Simulation summary

| compound | space group | functional | result |
|---|---|---|---|
| Sr3PtAl2InSn2 | Amm2 | DFT-PBEsol | mean atomic volume 25.2 Å3/atom |
| Cd2Zn4S2TeSe3 | Cm | DFT-PBEsol | mean atomic volume 24.1 Å3/atom |
| Na2PdO3 | C2/m | DFT-PBEsol | lowest zone-center optical phonon frequency (negative if imaginary) 131.5 cm⁻¹; mean electronic dielectric constant ε∞ 6.174; directionally averaged long-wavelength refractive index 2.485 |
| Fe3Au2 | P4/mmm | MACE-MPA-0 (machine-learned potential) | GH 50.97 GPa; E_VRH 136.9 GPa; stiffness matrix element C11 201.6 GPa; stiffness matrix element C12 102.5 GPa; stiffness matrix element C13 130.1 GPa; stiffness matrix element C33 178.9 GPa |